We ran DFT-r2SCAN on BaTiO$_{3}$ (space group P6$_{3}$/mmc, hexagonal) and found that its computed bandgap is 2.25 eV. In the lab, BaTiO3 (perovskite, P4mm) shows a band gap of 3.3 eV (approximate).
We ran r2SCAN+U on Cs$_{2}$Ac$_{2}$PuO$_{6}$ (space group C2/m, monoclinic) and found that its computed bandgap is 1.88 eV.
When KNaIrCl$_{6}$ (space group P-31c, trigonal) is calculated with DFT-HSE06, the computed bandgap is 1.38 eV.
When LiTcO2F4 (space group P-421m) is calculated with DFT-HSE06, the computed bandgap is 4.18 eV.
We ran DFT-HSE06 on TiPd$_{3}$Au$_{4}$ (space group Immm, orthorhombic) and found that its computed bandgap is 0.00 eV.
When ScIn4Cl7 (space group C2/m) is calculated with r2SCAN+rVV10, the computed bandgap is 1.76 eV.
We ran r2SCAN+rVV10 on RbNpCl$_{5}$ (space group C2/c, monoclinic) and found that its computed bandgap is 1.54 eV.
When Cu$_{2}$GaSbS$_{4}$ (space group Pmn2$_{1}$, orthorhombic) is calculated with DFT-r2SCAN, the computed bandgap is 0.79 eV.
When AgSc2PuO8 (space group C2/m) is calculated with DFT-r2SCAN, the computed bandgap is 0.91 eV.
We ran DFT-HSE06 on TlAsClF$_{3}$ (space group P-1, triclinic) and found that its computed bandgap is 4.87 eV.
We ran DFT-HSE06 on MgSO4·5H2O (space group P-1) and found that its computed bandgap is 7.42 eV.
We ran DFT-HSE06 on Sr$_{3}$InO (space group C2/c, monoclinic) and found that its computed bandgap is 0.00 eV.
We ran DFT-HSE06 on BaAl$_{2}$Sb$_{2}$ (space group R-3m, rhombohedral) and found that its computed bandgap is 0.08 eV.
We ran DFT-HSE06 on CuMg$_{4}$O$_{5}$ (space group I4/mmm, tetragonal) and found that its computed bandgap is 0.77 eV.
We ran r2SCAN+rVV10 on C$_{17}$H$_{10}$BrNO$_{4}$ (space group P2$_{1}$, monoclinic) and found that its computed bandgap is 2.60 eV.
We ran DFT-HSE06 on Nd$_{2}$CuScS$_{5}$ (space group Cmc2$_{1}$, orthorhombic) (remark: 4f levels left out) and found that its computed bandgap is 0.95 eV.
We ran DFT-HSE06 on Fe4(C2O4)(PO4)2·2H2O (space group P21/c) and found that its computed bandgap is 2.90 eV.
We ran DFT-r2SCAN on YGaAl$_{4}$ (space group Immm, orthorhombic) and found that its computed bandgap is 0.00 eV.
When SrCaPd$_{10}$ (space group Pmmm, orthorhombic) is calculated with DFT-r2SCAN, the computed bandgap is 0.00 eV.
We ran DFT-HSE06 on Hg3VO2F6 (space group C2/m) and found that its computed bandgap is 2.64 eV.
When Ti$_{3}$CrB$_{4}$ (space group Pmmm, orthorhombic) is calculated with DFT-r2SCAN, the computed bandgap is 0.00 eV.
We ran DFT-r2SCAN on cubic perovskite CsEuF$_{3}$ and found that its computed bandgap is 0.00 eV.
When Ti$_{2}$VB$_{2}$ (space group P4/mbm, tetragonal) is calculated with DFT-r2SCAN, the computed bandgap is 0.00 eV.
When LaPt$_{2}$CuZn (space group I-4m2, tetragonal) is calculated with DFT-r2SCAN, the computed bandgap is 0.00 eV.